Computed values

| crystal | system | functional | remark | result |
|---|---|---|---|---|
| α-cristobalite SiO2(101) with 4.9 single silanols per nm² | reaction O-V(NEtMe)3* → O-VH(NEtMe)2* + MeN=CHMe (β-hydride elimination; following O-H* + V(NEtMe)4 → O-V(NEtMe)3* + HNEtMe; the grafted V is bonded to one O of the surface), 1.63 nm² cell | rev-vdW-DF2//r2SCAN+rVV10 | not checked against measurements | activation barrier 1.70 eV; reverse barrier from the adsorbed products 0.40 eV; overall energy barrier including desorption (largest rise from any state to a later one) 2.12 eV |
| surface-hydroxylated m-HfO2(-111) (2.3 OH_t and 2.3 OH_br per nm²) | C atom (in C12H30N4W; bonded to 3 H and N; C-N 1.47 Å; one of 3 alike) of reacted W(NtBu)2(NMe2)2 (turned into C12H31N4OW (with OH from the slab, on Hf and O)), adsorbed at a surface density of 0.57 × 10¹⁴ per cm² | HSE06 ΔSCF on r2SCAN+rVV10 geometries | its lab check passed, but had no case like this; other products may be lower | binding energy Eb of the carbon 1s level with respect to the vacuum level of the surface without adsorbates (calibrated to one measured line) 290.20 eV |